First-principles data

In2PAs (P-4m2), +1.2% biaxial strain in the (001) plane / DFT-PBEsol / strain normal to the (001) plane -1.317 %
tetragonal lutetium oxide chloride (LuOCl) (#129) / SCAN / volume 16.0 Å³/atom